Calculated properties

gaseous Zr2(NMe2)8, from the crystal with space group C2/c, 2 formula units per primitive cell, hypothetical packing copied from the Hf analogue by rev-vdW-DF2 => net dipole moment 0.25 D, lowest harmonic frequency 27 cm^-1, average zirconium–nitrogen bond length 2.184 Å, mean bridged Zr-Zr distance 3.533 Å
gaseous Ru(C18H30)(cod) (C18H30 has SMILES CCc1c(CC)c(CC)c(CC)c(CC)c1CC), from the crystal with space group P-1, 2 formula units per primitive cell by rev-vdW-DF2 => net dipole moment 3.06 D, average ruthenium–carbon bond length 2.215 Å
gaseous ZrCp2Cl2 by PBE0-D3(BJ) => μD 4.56 D, HOMO level -6.99 eV, calculated HOMO–LUMO separation 5.19 eV, zero-point correction 452.9 kJ/mol, S⦵ at 298 K 470 J/(mol K)
gaseous Ga(tBu-dad)I2, from the crystal with space group P21, 2 formula units per primitive cell by rev-vdW-DF2 => net dipole moment 5.00 D, average gallium–iodine bond length 2.543 Å, average gallium–nitrogen bond length 1.963 Å
gaseous Mo(NtBu)2I2 by PBE0-D3(BJ) => magnitude of the dipole moment 4.69 D, energy of the highest occupied molecular orbital -6.98 eV, calculated ε_LUMO − ε_HOMO 4.40 eV, ZPE correction to the electronic energy 669.8 kJ/mol, standard absolute molar entropy, 298 K 596 J/(mol K), wavenumber of the strongest IR-active mode in the harmonic approximation 1265 cm^-1
gaseous Cu(SiH3)2(hfac), hfac: hexafluoroacetylacetonate by ωB97X-D3(BJ) => permanent electric dipole moment (μ) 3.22 D
gaseous ZnCl(NH2) by PBE0-D3(BJ) => magnitude of the dipole moment 2.26 D, energy of the highest occupied molecular orbital -7.48 eV, calculated ε_LUMO − ε_HOMO 6.38 eV, ZPE correction to the electronic energy 68.4 kJ/mol, standard absolute molar entropy, 298 K 295 J/(mol K), wavenumber of the strongest IR-active mode in the harmonic approximation 476 cm^-1
gaseous RuO3(OSi(OH)(OSiH3)2)(OH) by ωB97X-D3(BJ) (remark: a species has a lower, rearranged form) => permanent electric dipole moment (μ) 1.02 D
an isolated pair of neutral Zn and Sb atoms, lowest electronic state found, positive if the Sb end is positive by scalar-relativistic r2SCAN => dipole moment μ at an interatomic distance of 0.3 Å -0.99 D, dipole moment μ at an interatomic distance of 0.35 Å -0.86 D, dipole moment μ at an interatomic distance of 0.4 Å -1.70 D, dipole moment μ at an interatomic distance of 0.45 Å -0.29 D, dipole moment μ at an interatomic distance of 0.5 Å -1.41 D, dipole moment μ at an interatomic distance of 0.6 Å -1.99 D
free pair of neutral nitrogen and magnesium atoms, for the lowest state found, signed by the polarity of the magnesium end by scalar-relativistic r2SCAN => dipole moment μ at an interatomic distance of 0.7 Å 1.28 D, dipole moment μ at an interatomic distance of 0.8 Å 1.28 D, dipole moment μ at an interatomic distance of 0.9 Å 1.30 D, dipole moment μ at an interatomic distance of 1 Å 1.49 D, dipole moment μ at an interatomic distance of 1.1 Å 2.36 D, dipole moment μ at an interatomic distance of 1.2 Å 3.95 D
gaseous GaF3(thf), thf: tetrahydrofuran by PBE0-D3(BJ) => magnitude of the dipole moment 7.16 D, energy of the highest occupied molecular orbital -9.35 eV, calculated ε_LUMO − ε_HOMO 8.66 eV, ZPE correction to the electronic energy 330.8 kJ/mol, standard absolute molar entropy, 298 K 441 J/(mol K), wavenumber of the strongest IR-active mode in the harmonic approximation 692 cm^-1
gaseous Ir(HCOO)(CO)3 by ωB97X-D3(BJ) => permanent electric dipole moment (μ) 2.27 D
gaseous SbMe, name: methylantimony by ωB97M-V without VV10//ωB97X-D3(BJ) => magnitude of the dipole moment 0.73 D
free pair of neutral helium and technetium atoms, for the lowest state found, signed by the polarity of the technetium end by scalar-relativistic r2SCAN => dipole moment μ at an interatomic distance of 2.2 Å -1.39 D, dipole moment μ at an interatomic distance of 2.4 Å -1.05 D, dipole moment μ at an interatomic distance of 2.6 Å -0.78 D
gaseous TiFCl3 by PBE0-D3(BJ) => magnitude of the dipole moment 0.24 D, energy of the highest occupied molecular orbital -9.65 eV, calculated ε_LUMO − ε_HOMO 6.03 eV, ZPE correction to the electronic energy 17.7 kJ/mol, standard absolute molar entropy, 298 K 352 J/(mol K), wavenumber of the strongest IR-active mode in the harmonic approximation 514 cm^-1
free pair of neutral nitrogen and tantalum atoms, for the lowest state found, signed by the polarity of the tantalum end by scalar-relativistic r2SCAN => dipole moment μ at an interatomic distance of 1.1 Å -0.80 D, dipole moment μ at an interatomic distance of 1.2 Å 0.45 D, dipole moment μ at an interatomic distance of 1.3 Å 1.07 D, dipole moment μ at an interatomic distance of 1.4 Å 2.06 D, dipole moment μ at an interatomic distance of 1.5 Å 2.91 D